Calculations on tetragonal Al<sub>4</sub>CuHf (P4/nmm) with a learned potential, on a structure that the potential relaxed and DFT didn't yield a MLIP-relaxed volume (no DFT relaxation) of 15.64 Å³ per atom, an E<sub>f</sub> (MLIP energy and geometry, not DFT-relaxed) of -0.354 eV atom⁻¹ and a machine-learned force field energy above the hull of competing phases (MLFF-optimised geometry, not optimised by DFT) of 3 meV/atom.
With a learned potential, on a structure that the potential relaxed and DFT didn't, we obtain for tetragonal LaNi<sub>4</sub>Sb<sub>2</sub> (P4<sub>2</sub>/mnm) a MLIP-relaxed volume (no DFT relaxation) of 16.98 Å³ per atom, an E<sub>f</sub> (MLIP energy and geometry, not DFT-relaxed) of -0.483 eV atom⁻¹ and a machine-learned force field energy above the hull of competing phases (MLFF-optimised geometry, not optimised by DFT) of 88 meV/atom.
With a learned potential, on a structure that the potential relaxed and DFT didn't, we obtain for Ni2GeTe2 (P63mc) a MLIP-relaxed volume (no DFT relaxation) of 18.96 Å³ per atom, an E<sub>f</sub> (MLIP energy and geometry, not DFT-relaxed) of -0.244 eV atom⁻¹ and a machine-learned force field energy above the hull of competing phases (MLFF-optimised geometry, not optimised by DFT) of 60 meV/atom.
With a learned potential, on a structure that the potential relaxed and DFT didn't, we obtain for cubic GaOs<sub>2</sub>Zr (Fm-3m) a MLIP-relaxed volume (no DFT relaxation) of 15.56 Å³ per atom, an E<sub>f</sub> (MLIP energy and geometry, not DFT-relaxed) of -0.284 eV atom⁻¹ and a machine-learned force field energy above the hull of competing phases (MLFF-optimised geometry, not optimised by DFT) of 155 meV/atom.
Calculations on tetragonal NbSbSi (I4/mmm) with a learned potential, on a structure that the potential relaxed and DFT didn't yield a MLIP-relaxed volume (no DFT relaxation) of 18.07 Å³ per atom, an E<sub>f</sub> (MLIP energy and geometry, not DFT-relaxed) of -0.306 eV atom⁻¹ and a machine-learned force field energy above the hull of competing phases (MLFF-optimised geometry, not optimised by DFT) of 192 meV/atom.
With a learned potential, on a structure that the potential relaxed and DFT didn't, we obtain for hexagonal Pd<sub>2</sub>RhSc<sub>3</sub>Sm<sub>3</sub> (P-62m) a MLIP-relaxed volume (no DFT relaxation) of 22.82 Å³ per atom, an E<sub>f</sub> (MLIP energy and geometry, not DFT-relaxed) of -0.618 eV atom⁻¹ and a machine-learned force field energy above the hull of competing phases (MLFF-optimised geometry, not optimised by DFT) of 42 meV/atom.
With a learned potential, on a structure that the potential relaxed and DFT didn't, we obtain for Zr2Ir3Ga (P63/mmc) a MLIP-relaxed volume (no DFT relaxation) of 16.38 Å³ per atom, an E<sub>f</sub> (MLIP energy and geometry, not DFT-relaxed) of -0.834 eV atom⁻¹ and a machine-learned force field energy above the hull of competing phases (MLFF-optimised geometry, not optimised by DFT) of 34 meV/atom.
Calculations on hexagonal B<sub>2</sub>BaIr<sub>3</sub> (P6/mmm) with a learned potential, on a structure that the potential relaxed and DFT didn't yield a MLIP-relaxed volume (no DFT relaxation) of 14.06 Å³ per atom, an E<sub>f</sub> (MLIP energy and geometry, not DFT-relaxed) of -0.380 eV atom⁻¹ and a machine-learned force field energy above the hull of competing phases (MLFF-optimised geometry, not optimised by DFT) of 43 meV/atom.